| crystal | space group | functional | result |
|---|---|---|---|
| WVTi | #2 | r2SCAN meta-GGA | V–V nearest-neighbor distance 2.51 Å; shortest V–W distance 2.61 Å; Ti–Ti nearest-neighbor distance 2.72 Å |
| CrMn4F10 | #166 | r2SCAN+U | shortest Cr–F distance 2.05 Å; shortest Mn–F distance 2.10 Å |
| Pd5NiP | #123 | r2SCAN meta-GGA | shortest Pd–P distance 2.40 Å; shortest Ni–Pd distance 2.75 Å |
| La6SiSb2Te3 | #12 | r2SCAN+rVV10 | shortest La–Si distance 3.05 Å; shortest La–Sb distance 3.19 Å; shortest La–Te distance 3.25 Å |
| UCs2Br6Cl | #148 | r2SCAN+U | shortest U–Br distance 2.70 Å; shortest Cs–Cl distance 3.23 Å |
| Rh4MgCa2Ge3 | #115 | r2SCAN meta-GGA | shortest Rh–Ge distance 2.44 Å; shortest Mg–Rh distance 2.55 Å; shortest Ca–Rh distance 3.17 Å |
| MoFr2OCl5 | #107 | r2SCAN+U+rVV10 | shortest Mo–O distance 1.68 Å; shortest Mo–Cl distance 2.41 Å; shortest Fr–Cl distance 3.61 Å |
| NpCa2Na3S6 | #12 | r2SCAN meta-GGA | shortest Np–S distance 2.62 Å; shortest Ca–S distance 2.82 Å; shortest Na–S distance 2.86 Å |